a free-standing (111) film of 3 cation layers cut from non-polar orthorhombic (Pbcn) Hf0.5Zr0.5O2 (indexed on a 4.9 × 5.7 × 5.2 Å cell, Hf and Zr in alternate planes, bare) was studied in r2SCAN+rVV10 (remark: not checked against measurements; it may have no barrier to the lower form; only metastable), where its effective coordination number in cation layer 1 (counted from the face with the higher vacuum level) equals 4.9, its effective coordination number in cation layer 2 (counted from the face with the higher vacuum level) equals 5.8 and its effective coordination number in cation layer 3 (counted from the face with the higher vacuum level) equals 4.8.
Within r2SCAN+rVV10, a free-standing HfO2 slab (parent phase: non-polar orthorhombic Pbcn, orientation: (011), cation layers: 12) (hkl relative to a 4.9 Å × 5.7 Å × 5.2 Å cell, unpassivated) (remark: not checked against measurements) is found to have an effective coordination number in cation layer 1 (counted from the surface, mean of both faces) of 4.5, an effective coordination number in cation layer 2 (counted from the surface, mean of both faces) of 5.6, an effective coordination number in cation layer 3 (counted from the surface, mean of both faces) of 5.9, an effective coordination number in cation layer 4 (counted from the surface, mean of both faces) of 5.8, an effective coordination number in cation layer 5 (counted from the surface, mean of both faces) of 5.9 and an effective coordination number in cation layer 6 (counted from the surface, mean of both faces) of 5.9.
Within r2SCAN+rVV10, a freestanding ZrO2 membrane with (100) faces and 6 cation layers, derived from the polar oIII polymorph (Pca2_1) (P ∥ c, 1 HF(ads) per face, 26 Å² cell) (remark: not checked against measurements) is found to have an effective coordination number in cation layer 1 (counted from the surface, mean of both faces) of 6.1, an effective coordination number in cation layer 2 (counted from the surface, mean of both faces) of 6.6 and an effective coordination number in cation layer 3 (counted from the surface, mean of both faces) of 6.7.